First-principles data

According to LDA, NiTiZrHf in I4/mmm has a mean density of states in a window of roughly ±0.4 eV centred on EF of 1.096 states/eV per atom.

According to r2SCAN, a neutral rubidium monovacancy (VRb) in C15 Bi₂Rb (bismuth-rich, 24 atoms/cell) (remark: doubtful: it includes the strain energy of another functional's geometry) has a ΔEf of 0.76 eV.

According to r2SCAN+D3(BJ), S substituting for Se (next to 2 Mo and 1 Ta) in TaMoSe4 in Pmma (1 in 16) has a cell parameter a of 12.87 Å, a unit-cell edge length b of 3.372 Å, a unit cell dimension c of 5.850 Å, a ⟨d⟩ from the doped site to its 3 NNs of 2.422 Å and a relative variation of the volume per atom of -0.767 %.

At the rVV10 level, a 2D slab of CuC₄N₂H₄Cl₂ in C2/m (3-layer stack) shows a magnetic moment of 0.08 μB/atom.

At the HSE06 level, the (11-20) surface plane of AcKSeTe in R3m (4.6 Å thin film) shows an ionization potential of 5.30 eV.

At the LDA+U level, EuBaH₂Cl₂ in Imma shows a magnetic moment of 1.17 μB/atom.

According to PBEsol, ZrTi3CrC5 in R3m has a mean density of states in a window of roughly ±0.4 eV centred on EF of 0.364 states/eV per atom.

According to MACE-MPA-0 (machine-learned potential), a neutral tellurium monovacancy (VTe) (site 4 of 4) in ZnCd₄SeTe₄ in Cm (30-atom host supercell, chemical potentials taken from the elemental phases) has a ΔEf of 2.49 eV.

According to HISS, Zn substituting for Fe in Fe2CoPtNi8 in P2/m (1 in 4) has a mean density of states in a window of roughly ±0.4 eV centred on EF of 0.219 states/eV per atom, a degree of spin polarisation around EF of -21.47 %, a total spin moment per cell of 27.89 μ_B and a largest single-site spin moment (m_max) of 3.421 μ_B.

At the r2SCAN level, Pb8Se5S in C2/m shows a mean density of states in a window of roughly ±0.4 eV centred on EF of 0.360 states/eV per atom and a ΔE_mix vs. R-3m Pb₄S₃ and R-3m Pb₄Se₃ of 0.119 meV per atom.

According to BEEF-vdW, Pb₂Cd₂PAs₃ in C2 has a compression modulus of 40 GPa.

According to r2SCAN+D3(BJ)+SOC, a substitutional antimony impurity at the phosphorus site (SbP) in Cu₂PS₄ in I-42m (1 out of 8) (remark: doubtful: it includes the strain energy of another functional's geometry) has a substitution energy of 1.02 eV.

According to r2SCAN+D3(BJ)-ATM, a neutral Mg vacancy in MgSc2In in Fm-3m (32-atom cell, from the pure elements) has a ΔEf of 1.03 eV.

According to MVS, W substituting for Ag in φ-AgIn2 in I4/mcm (1 in 8) has a mean density of states in a window of roughly ±0.4 eV centred on EF of 0.474 states/eV per atom.

At the r2SCAN level, the (10-10) surface of Y2ZrIr3 in P63/mmc (14.6 Å film) shows an average nearest-neighbor distance of 2.761 Å, a height difference between the highest and lowest nuclei in the film of 13.24 Å and a separation of the closest pair of atoms of 2.548 Å.

At the r2SCAN level, Hf substituting for Nb in A15 Nb3Pt in Pm-3n (1 in 24) shows a cell parameter a of 5.180 Å, a ⟨d⟩ from the doped site to its 14 NNs of 3.026 Å and a relative variation of the volume per atom of 0.519 %.

According to HISS, a sheet of MnPdO4 in C2/m (2 layers) (remark: not the ground state) has a calculated band gap Eg of 3.67 eV.

According to r2SCAN, the (010) surface plane of Mo₈W₃Nb in Cmmm (4.7 Å thin film) has a WF of 3.99 eV.

In experiments on CoSe2 (phase not stated), the band gap is 0 eV (a metal, no gap). At the PBEsol level, cobalt diselenide (CoSe₂) in C2/m shows a calculated band gap Eg of 0.00 eV.

At the r2SCAN level, the (10-10) surface plane of AgGdSi in P-62m (12.1 Å thin film) (remark: doubtful: the k-mesh, or the interpolation on it, may be too coarse) shows a WF of 2.82 eV.

At the EAM (force field) level, Al₃PtTa₂ in P6₃/mmc (remark: doubtful: it relaxed to a cell whose proportions differ from the given one's by over 8%) shows an average volume per atom of 16.9 Å³/atom.

According to PBEsol, a (100) film of YMnPdSi2 (about 8 Å thick) has a cell parameter a of 4.006 Å, a unit-cell edge length b of 9.794 Å, an average nearest-neighbor distance of 2.489 Å and a separation of the outermost nuclei along the surface normal of 6.355 Å.

According to PBEsol, the (101) surface plane of Ti₅GeSb₂ in I4/mcm (11.5 Å thin film) has a mean density of states in a window of roughly ±0.2 eV centred on EF of 1.130 states/eV per atom.

At the PBEsol level, Nb substituting for Ge in Fr2GeP2 in Ibam (25% Nb) shows a total spin moment per cell of 1 μ_B and a largest single-site spin moment (m_max) of 0.422 μ_B.

According to HSE06, the (100) surface plane of KHBr₂ in I4/mcm (7.3 Å thin film) has an E_surf of 0.04 J m-2.

According to mBEEF, ZnTaNbN4 in Imma has an average volume per atom of 11.9 Å³/atom.

According to OFR2, a neutral Sc-on-Hf antisite in MgSc2HfO6 in R3 (40-atom cell) has a calculated largest energy gap near the Fermi level of 4.609 eV and a calculated E_LUMO − E_HOMO of 0.000 eV.

According to r2SCAN+D4, a neutral gallium monovacancy (VGa) (site 1 of 4) in Ga₄In₄As₇Sb in Pm (32-atom host supercell, chemical potentials taken from the elemental phases) (remark: doubtful) has a ΔEf of 2.63 eV.

At the HSE12s level, the (10-10) surface of Cu3Al in P63/mmc (8.9 Å film) (remark: doubtful: it includes the strain energy of another functional's geometry) shows an E_surf of 1.29 J m-2.

At the HSE06 level, a neutral carbon monovacancy (VC) (site 3 of 6) in TiNb₂Ta₃C₆ in P1 (24-site supercell) (remark: doubtful: the average over energy may be far from the value at the Fermi level itself, and can even change the other way) shows a mean density of states in a window of roughly ±0.4 eV centred on EF of 0.258 states/eV per atom.

At the optB88-vdW level, a thin film exposing the (001) face of La₅Mg₆Sr (approximately 8 Å thick, {110} in cubic notation, with lutetium replacing the outermost lanthanum) (remark: doubtful) shows a mean density of states in a window of roughly ±0.2 eV centred on EF of 1.120 states/eV per atom.

At the LDA level, the (110) surface plane of Fe₂VNb in P4/mmm (7.9 Å thin film) (remark: doubtful) shows a WF of 4.40 eV.